Compound  Space group  System  Functional  Remark  Theoretical gap between filled and empty levels [eV]
W3MoO12  P4mm  neutral W vacancy (site 1 of 3), 32-atom cell  PW91  doubtful: the moment doesn't fit the electron count, so bands are partly filled on this k-mesh  0.000